a-Si3N4 surface bearing 4.3 NH2 groups and 4.3 NH groups per nm², reaction [C5H7O2]* + Mo(cht)(CO)3 → [C5H7O2]Mo(cht)(CO)2* + CO (Mo(cht)(CO)3 = tricarbonyl(cycloheptatriene)molybdenum) at a full inhibitor layer of acetylacetone (enol) (bound by Hacac + NH2* → C5H7O2* + NH3; 3.4 per nm²), less one molecule per cell,, 1.16 nm² cell, gas at 10 Pa by transition-state theory on ωB97M-V//r2SCAN+rVV10 (remark: not checked against measurements; an unconfirmed saddle; its edge-sharing tetrahedra may be unusually reactive; one patch of a glass that a learned potential made; the slab has a lower form; with estimated vibrations) => Arrhenius activation energy of the reaction from the adsorbed state (250 °C) 1.68 eV, log10 of the rate constant of the reaction from the adsorbed state in s⁻¹ (250 °C) -2.8, log10 of the reverse rate constant in s⁻¹ (250 °C) 6.2, log10 of the reaction probability per collision (250 °C) -13.6
OH- and H-passivated Si(100)-2×1 (one of each per dimer, OH lining one side of the row and H the other), Hf atom (in C6H16HfN2; bonded to 2 N, and to 2 O of the surface) of the adsorbed product of the step O-H* + O-Hf(NEtMe)3* → (O)2Hf(NEtMe)2* + HNEtMe (earlier: Hf(NEtMe)4 binds at O-H and loses NEtMe as HNEtMe), coverage 0.85 per nm² by PBEsol ΔSCF on r2SCAN+rVV10 geometries (remark: its lab check passed, but had no case like this; its calibration, in a metal, may not carry over; the product may have lower forms; less sure, as electrons probably drifted into a level that the hole pulls down; less sure for a transition metal in a compound) => core-level Hf 4f7/2 binding energy (from the vacuum level of the adsorbate-free surface, calibrated to one measured line) 19.94 eV
zinc blende Al0.75Sc0.25N with Hf on 8.33% of the cation sites and C on 8.33% of the anion sites, stress-free, one quasi-random Al32Sc12Hf4C4N44 cell by DFT-LDA (remark: not checked against measurements) => lattice constant a 4.516 Å
AlSb in F-43m, inclusion of four hexagonally stacked layers on (111), both faces together by LDA on r2SCAN geometries => step in an electron's potential energy across the fault (going towards the cation face) 0.014 eV
gaseous CH2I2, name: diiodomethane by ωB97X-D3(BJ) => Hirshfeld charge on the C atom -0.12 e, Hirshfeld charge on each H atom 0.06 e, Hirshfeld charge on each I atom 0.00 e
Co atom dissolved interstitially in amorphous Al2O3, mean over cells' lowest sites by r2SCAN+rVV10 on r2SCAN geometries (remark: not checked against measurements; a learned potential made the glass) => transition level above valence band (+2/+1) 2.52 eV, transition level above valence band (+1/-1) 3.60 eV
gaseous TeH(tBu), name: (tert-butyl)hydridotellurium by r2SCAN-D4//ωB97X-D3(BJ) (remark: not checked against measurements) => vertical ionization energy 7.94 eV, adiabatic ionization energy 7.87 eV, adiabatic electron affinity (the anion is in loosely held pieces) 0.47 eV, anion vertical detachment energy (the anion is in loosely held pieces) 1.99 eV
reaction Mo(PhMe)2(g) + 22 (CH3)2NNH2(g) → Mo(s) + 22 HN(CH3)2(g) + 14 HCN(g) + 8 NH3(g) by optB88-vdW//rev-vdW-DF2 (remark: this method missed its lab check, putting depositions too far uphill) => electronic reaction energy -4.65 eV, reaction free energy with each gas at 1 bar (200 °C) -23.22 eV, reaction free energy with each gas at 1 bar (300 °C) -26.74 eV, reaction free energy with each gas at 1 bar (400 °C) -30.26 eV
Ni(iPr-dad)2 adsorbed on Ni/Si-terminated NiSi(111) precovered with 13.0 Si per nm², 1.54 nm² cell, iPr-dad: 1,4-diisopropyl-1,4-diazabutadiene by optB88-vdW//rev-vdW-DF2 (remark: the same calculation in rev-vdW-DF2 missed its lab check on clean surfaces; the search may have missed a lower arrangement of the layer; it binds differently on the clean surface) => change in adsorption energy from the clean surface (positive if weaker) 0.56 eV
α-Ga2O3, oxygen monovacancy (V_O), neutral, 1e20 defects/cm³, averaged over directions by HSE06 (partly with r2SCAN force constants) + T-matrix and Boltzmann transport (remark: the same calculation in r2SCAN missed its lab check; may not be converged in the phonon mesh; the change in the bonds probably reaches beyond the atoms calculated; a lower structure may have been missed; this charge state may not be the stable one) => lattice thermal conductivity at 200 K 20.0 W/(m K), lattice thermal conductivity at 400 K 9.55 W/(m K), lattice thermal conductivity at 600 K 6.48 W/(m K)
gas-phase dissociation allyl → CH2=C=CH2 + H, parent molecule: allyl radical by PBE0-D3(BJ)//ωB97X-D3(BJ) (remark: not checked against measurements) => bond dissociation energy at 0 K 2.48 eV
amorphous In-Ga-Zn oxide (In:Ga:Zn = 1:1:2), Zn atom (bonded to 4 O; 3.95 Å from the defect) at an O vacancy (charge 0; the missing O was bonded to 1 In, 1 Ga and 2 Zn; nearest metals Zn at 1.6 Å, In at 1.9 Å, Zn at 2.3 Å, Ga at 2.5 Å and Zn at 3.2 Å) by LAK on r2SCAN geometries (remark: such values missed their lab check; a learned potential made the glass; it may ionize in a larger cell; includes a lasting rearrangement of the glass) => quadrupole coupling C_Q of ⁶⁷Zn 34.6 MHz
bare Ru(0001) compared with AlN(0001) (0.75 ML NH2 and 0.25 ML NH3 on the top-layer Al sites), initial uptake of tricarbonyl(trimethylenemethane)ruthenium after the inhibitor (dimethylamino)trimethylsilane (100 Pa; a layer with a one-molecule gap in each cell wherever it stays), precursor at 10 Pa by transition-state theory on r2SCAN+rVV10 (no better than guessing on published processes) (remark: this method missed its lab check on sticking probabilities; first steps on ideal surfaces, not a film's selectivity; this approach missed its lab check on selectivity; uptake on AlN may be too low; uptake on Ru(0001) may be too high) => log10 of the uptake rate on Ru(0001) over that on AlN (150 °C) 19.8, log10 of the uptake rate on Ru(0001) over that on AlN (250 °C) 16.8, log10 of the uptake rate on Ru(0001) over that on AlN (350 °C) 14.6
clean (110) surface of tantalum, surface Ta atom (bonded to H and 10 Ta, and to O of the adsorbate; level with the adsorbate-free surface's top heavy atom) beside reacted EtOH (split into C2H5O (on Ta) and H (on Ta)), coverage 0.81 per nm² by RPBE ΔSCF on r2SCAN+rVV10 geometries (remark: other products may be lower) => core-level Ta 4f7/2 binding energy (from the Fermi level, calibrated to one measured line) 22.19 eV, core-level Ta 4f7/2 binding-energy shift (relative to the substrate's own line) 0.62 eV
the gas-phase reaction MoCp2 + HOSiH2OSiH2OH → MoH(OSiH2OSiH2OH)Cp2, second reactant: a molecular model of a pair of neighbouring silanols; surface modeled: silica by ωB97X-D3(BJ) => Hirshfeld charge on the Mo in the first reactant 0.36 e, H-O distance (reacting bond in the second reactant) 0.97 Å, H-O Mayer bond order (reacting bond in the second reactant) 0.93
bare TiN(100), reaction phenol → C6H5O* + H* (by C-H scission, on the surface's metal atoms), 1.16 nm² cell by RPBE//r2SCAN+rVV10 (remark: not checked against measurements) => reaction energy (from the separated reactants to the adsorbed products, with the surface annealed) 0.92 eV
bare W(100), one impact of a neutral 25 eV He atom, incident along the normal, on a line that passes 0.81 Å from W at the top and 1.67 Å from W 1.5 Å below the top, slab at 0 K, depths below the host's highest atom, negative above it by r2SCAN molecular dynamics (remark: one trajectory, not a mean) => distance from the projectile to its nearest atom (at 0.4 fs) 3.52 Å, distance from the projectile to its nearest atom (at 2.2 fs) 2.89 Å, distance from the projectile to its nearest atom (at 4.1 fs) 2.27 Å, distance from the projectile to its nearest atom (at 6 fs) 1.68 Å, distance from the projectile to its nearest atom (at 8 fs) 1.19 Å, distance from the projectile to its nearest atom (at 10.5 fs) 1.34 Å
amorphous In-Ga oxide (In:Ga = 3:1), In atom (bonded to 5 O; 2.69 Å from the defect) at interstitial H (charge -1; as a hydroxyl; nearest metals In at 2.7 Å, In at 2.7 Å, In at 2.7 Å, Ga at 2.8 Å and In at 3.2 Å) by HSE06 on r2SCAN geometries (remark: such values missed their lab check, which had only other elements; a learned potential made the glass; metals trap two of the electrons, and in HSE06 such forms are almost never as stable as charge +1; includes a lasting rearrangement of the glass) => quadrupole coupling C_Q of ¹¹⁵In 235 MHz
low-density a-InGaZnO4 model with ρ = 5.53 g·cm⁻³, O atom (bonded to 2 In and 2 Ga; to 1 In and 2 Ga without the defect; 2.77 Å from the defect) at interstitial H (charge -1; as H on metal; nearest metals Ga at 1.7 Å, Zn at 1.8 Å, Zn at 2.1 Å, Zn at 3.3 Å and Ga at 3.7 Å) by LAK on r2SCAN geometries (remark: such values missed their lab check; a learned potential made the glass; usually not the lowest form at this charge; includes a lasting rearrangement of the glass; the sign means little, as η is near 1) => quadrupole coupling C_Q of ¹⁷O -2.70 MHz
the reaction CH3CH2CH2* → CH3CHCH2* + H* on Al/Ir-terminated IrAl(110) by RPBE//rev-vdW-DF2 => activation barrier from the adsorbed reactant 0.62 eV
gaseous TiH3(SH), name: trihydrido(sulfanyl)titanium by binary-encounter-Bethe (BEB) theory on Hartree-Fock orbitals with an ωB97M-V threshold (remark: not checked against measurements; Hartree-Fock's electronic state may differ from DFT's) => total electron-impact ionization cross section at 12 eV 0.236 Å², total electron-impact ionization cross section at 15 eV 1.51 Å², total electron-impact ionization cross section at 20 eV 3.84 Å², total electron-impact ionization cross section at 30 eV 6.59 Å², total electron-impact ionization cross section at 50 eV 8.42 Å², total electron-impact ionization cross section at 70 eV 8.63 Å²
clean (110) surface of RuAl, C atom (bonded to 2 H and 2 C; one of 2 alike) of intact adsorbed BuSH, coverage 1.00 per nm² by r2SCAN ΔSCF on r2SCAN+rVV10 geometries (remark: its lab check passed, but had no case like this; at best metastable, as a reacted form is lower; the hole is probably overscreened in this small cell; a charge-transfer final state, so the main line may lie higher) => core-level C 1s binding energy (from the Fermi level, calibrated to one measured line) 285.44 eV
InP, C substitutional on P, in the growth that favours it most, with chemical potentials relative to the elements of 0 eV for C and -0.71 eV for P by r2SCAN+rVV10 with HSE06 band edges (remark: not checked against measurements) => formation energy with Fermi level at valence band top (charge -1) 3.12 eV, formation energy with Fermi level in mid gap 2.41 eV
AlCl2 adsorbed on Al-terminated γ-TiAl(110) by r2SCAN+rVV10//rev-vdW-DF2 (remark: the same calculation in rev-vdW-DF2 missed its lab check; the slab's lower magnetic state isn't used) => formation energy (against Al(s), HCl(g) and H2(g)) -3.68 eV